Au2CdSiSeTe3 (space group Cm) by DFT-r2SCAN (remark: without LO-TO splitting) => maximum zone-center phonon frequency (no LO-TO splitting) 364 cm^-1
Ag2ZnIn2Se4S (space group Cm) by PET-OMat-S (machine-learned potential) => Voigt–Reuss–Hill shear modulus 16.55 GPa, VRH-averaged elastic modulus E 44.45 GPa, ν_H 0.343, isotropic aggregate V_P 3.622 km s⁻¹, transverse acoustic velocity v_T in polycrystalline form 1.771 km s⁻¹, Θ_D (elastic) 197.4 K
Ba2Mg2As2O (space group I4/mmm, tetragonal) by SevenNet-0 (machine-learned potential) (remark: doubtful: it relaxed to a cell whose proportions differ from the given one's by over 8%) => formation energy -1.4 eV atom⁻¹
MgAl2HfO6 (space group R3, rhombohedral), in the MgSc2HfO6 lattice by DFT-HSE06 => calculated energy gap 5.7 eV